Q: What does r²SCAN+rVV10 give for P-31m CaSb2O6(10-12) on P42/nmc ZrO2(001)?
A: The interfacial work of separation is 1.39 J m⁻², the d_min (film–substrate) is 2.04 Å and the interfacial dipole is 0.360 eV.

Task: estimate the r2SCAN result for (Ba,Lu)O_x-inserted amorphous SiO2/HfO2 (inserted cations: 75% Ba, 25% Lu) (remark: a learned potential made the glass).
Answer: shift in threshold voltage -1.09 V, change in thickness on adding the layer 2.91 Å and energy per cation relative to the crystalline oxide -1.17 eV

Q: What does r²SCAN+rVV10 give for Ag2BaGeS4(100) [I-42m] on top of RbTmS2(0001) [R-3m]?
A: The interfacial work of separation is 0.221 J m⁻², the d_min (film–substrate) is 3.53 Å and the interfacial dipole is 2.19 eV.

Q: What does r2SCAN give for Zr3IrN in Cmcm?
A: The atomic volume is 16.9 A^3/atom.

Task: estimate the r²SCAN+rVV10 with HSE06 band edges result for MgI2 on phosphorene.
Answer: conduction-band edge of MgI2 above that of phosphorene 1.31 eV

Q: What does r²SCAN+rVV10 give for PbSe(100) [Fm-3m] on top of LaOF(001) [P4/nmm]?
A: The interfacial work of separation is 0.532 J m⁻², the d_min (film–substrate) is 2.39 Å and the interfacial dipole is -0.585 eV.

Task: estimate the r²SCAN+rVV10 result for SnO2(101) [P42/mnm] on top of MgB9N(0001) [R-3m].
Answer: interfacial work of separation 2.90 J m⁻², d_min (film–substrate) 1.41 Å and interfacial dipole 0.970 eV

Task: estimate the r²SCAN+rVV10 result for a vertical WSe2/BiI3 heterostructure of monolayers.
Answer: interlayer binding energy 12.2 meV Å⁻², van der Waals gap 3.67 Å and interfacial dipole 0.0231 eV

Task: estimate the r2SCAN result for Zr2PbC MAX phase.
Answer: bulk modulus K 125 GPa

Task: estimate the r²SCAN+rVV10 with HSE06 band edges result for I41/amd Sn(100) on Cc Cu2SiS3(010) (remark: this method failed a lab check: a barrier's change between two metals on one substrate).
Answer: electron Schottky barrier 1.58 eV and hole Schottky barrier 0.925 eV

Q: What does r²SCAN+rVV10 give for Pm-3m ScAl3(100) on C2/c Ba2ZnO3(001) (remark: this method failed a lab check: work of separation)?
A: The interfacial work of separation is 1.27 J m⁻².

Task: estimate the r²SCAN+rVV10 with HSE06 band edges result for I41/amd ScVO4(101) on F-43m AlAs(110).
Answer: valence-band edge of ScVO4 above that of AlAs -3.31 eV and conduction-band edge of ScVO4 above that of AlAs -1.15 eV